When a two-atom system of uncharged Cd and Cs in free space (unrestricted formalism, lowest electronic state obtained) is calculated with scalar-relativistic CCSD(T) (remark: unlike r2SCAN's), the 2M_S at R = 0.5 Å is 1.

When H at the coincidence interface of Mo(110) with Ru(0001) (one solute atom per 1.05 nm², matched at 15:16 surface cells, rotated by 24.7°, Ru strained by 3% and 0.9%) is calculated with DFT-r2SCAN (remark: this method missed its lab check; an idealized interface, with no sites tried inside the Ru), the Rice-Wang embrittlement energy per solute atom, signed negative for embrittlers and positive for cohesion enhancers, solute ending up on the Ru fracture surface is -0.77 eV and the ΔW<sub>sep</sub> (solute on the Ru fracture surface) is -0.12 J/m².